First-principles data

formula & system & functional & remark & E_slab+ads − E_slab − E_ads,free [eV] \\
\hline
TaCl5 adsorbate on Si–CH3-functionalized α-cristobalite SiO2(101) (Si–CH3: 4.9 nm⁻²) & undissociated, 0.61 molecules/nm² & RPBE-D3//r2SCAN+rVV10 & not checked against measurements & -0.39 \\